DFT results

SnCsF3 (R3c), at the lattice parameters of CsPbF3 by r²SCAN -> hole effective mass (harmonic mean over directions) 1.066 m0
GaAl2Cu3Se6 (C2) by r2SCAN+D3(BJ)-ATM -> hole effective mass (harmonic mean over directions) 0.466 m0